## NaInZnO2 (space group I4mm), at 7.5 GPa
PBEsol results
unit-cell edge length a: 3.354 Å
lattice constant c: 11.45 Å
volumetric mass density: 6.064 g/cm³
nearest-neighbor distance averaged over all atoms: 1.965 Å
mean In-site bond distance (CN = 5): 2.327 Å

## zincblende AlP (space group F4̄3m), +1.6% equibiaxial strain in (111)
MACE-MPA-0 (machine-learned potential) results
elastic strain energy: 6.521 meV atom⁻¹
average in-plane stress (tensile positive): 3.096 GPa

## Al3Ga3WO12 (space group R3), at 9 GPa
PBE results
volume: 9.5 Å³/atom

## LiF (space group Fm3̄m)
PBE results
unit-cell edge length a: 4.060 Å
volumetric mass density: 2.575 g/cm³
nearest-neighbor distance averaged over all atoms: 2.030 Å
measured: a = 4.02 Å, density = 2.64 g/cm³ (single crystal, 295.4 K)

## InAl₂BP₄ (space group P3m1), [0001] axis strained uniaxially by +0.75%
PBEsol results
remark: doubtful: the gap is so narrow that the bands may be crossed or inverted
theoretical minimum direct band gap: 0.088 eV

## MgCo₂ (space group P6₃/mmc), non-spin-polarized
WC results
remark: doubtful: it includes the strain energy of another functional's geometry
total energy with respect to the ferromagnetically initialised solution: 39.07 meV per Co atom

## RuCuGa4 (space group Pmmm), +1.5% biaxial strain in the (001) plane
r2SCAN results
density of states within about 0.2 eV of the Fermi energy: 0.335 states/eV per atom

## ordered Sn₀.₅Ge₀.₅O₂ (space group Cmmm)
PBEsol results
volume: 11.0 Å³/atom

## Ca₂FeH₆ (space group Fm3̄m)
PBE results
VRH Poisson's ratio: 0.204
isotropic aggregate VP: 6.603 km/s
isotropic aggregate VS: 4.028 km/s
Debye temperature ΘD from the average sound velocity: 622.7 K

## ScGe2TaO6 (space group P4/mmm)
PBE results
electron effective mass m*: 0.25 m₀

## Hf₃MoN₂ (space group Amm2)
MACE-MPA-0 (machine-learned potential) results
K0: 226 GPa

## ordered In₀.₅Al₀.₅P (space group P4̄m2), [001] axis strained uniaxially by -1%
PBEsol results
unit-cell edge length a: 4.022 Å
lattice constant c: 5.608 Å
volumetric mass density: 3.729 g/cm³
nearest-neighbor distance averaged over all atoms: 2.418 Å
smallest first-neighbour distance of phosphorus: 2.383 Å
longest P bond length in the first coordination shell: 2.525 Å

## P₂Se₃ (space group P2₁/c)
PBE+D3(BJ) results
theoretical minimum direct band gap: 0.973 eV

## RuRhNiAl₃ (space group P4mm)
PBEsol results
remark: doubtful
Drude plasma energy ħω_p along the c axis: 3.865 eV

## TlAuNP (space group R3m), at 3 GPa
r2SCAN results
theoretical bandgap energy: 0.00 eV

## ordered Ge₀.₇₅Si₀.₂₅ (space group P4̄m2), -3% equibiaxial strain in (100)
r2SCAN results
remark: without LO-TO splitting
maximum zone-center phonon frequency (no LO-TO splitting): 426 cm⁻¹

## Mg₃MnV₈O₁₆ (space group Cm)
PBE+U results
largest local magnetic moment (spin contribution): 4.560 Bohr magnetons

## hexagonal diamond Si
MACE-MPA-0 (machine-learned potential) results
Hill shear modulus: 53.12 GPa
isotropic Young's modulus in the Voigt–Reuss–Hill (VRH) scheme: 132.3 GPa
total energy with respect to the diamond structure: -2.89 meV atom⁻¹
VRH Poisson's ratio: 0.245
empirically estimated Vickers hardness: 8.021 GPa
isotropic aggregate VP: 8.328 km/s
measured: Si (Fd-3m): shear modulus = 68.1 GPa (isotropic-solid value), longitudinal speed of sound = 8.95 km/s (298 K, isotropic average from elastic moduli); Si (cubic, Fd-3m): Knoop hardness = 1150 kgf/mm² (298 K); Si (diamond, Fd-3m): Poisson's ratio = 0.22 (single crystal); Si (phase not stated): Young's modulus = 170 GPa (polycrystal, 298 K, polysilicon, uncertainty 10 GPa)

## KAlV₃O₈ (space group Cm)
PBE+U results
unit-cell edge length a: 12.40 Å
length of lattice vector b: 3.875 Å
lattice constant c: 6.344 Å
angle between the a and c axes of the conventional cell: 107.7 deg

## AlTaO4 (space group Cmc21)
PBEsol results
unit-cell edge length a: 3.624 Å
length of lattice vector b: 15.95 Å
lattice constant c: 4.927 Å
volumetric mass density: 6.342 g/cm³
nearest-neighbor distance averaged over all atoms: 1.841 Å
smallest first-neighbour distance of aluminum: 1.798 Å
measured: AlTaO4 (alumotantite, Pbcn): density = 7.47 g/cm³

## In5AlP6 (space group P3m1)
PET-OMat-S (machine-learned potential) results
E_f: -0.28 eV/atom

## HfGeZr₂O₈ (space group P1), [100] axis strained uniaxially by +0.75%
PBE results
longest Ge bond length in the first coordination shell: 1.935 Å
average transverse strain: -0.183 %

## Ca₂AlTaO₆ (space group P4/mmm)
PBE results
electron effective mass m*: 0.42 m₀

## BaSnO₂ (space group P4mm)
LDA results
E_f: -2.18 eV/atom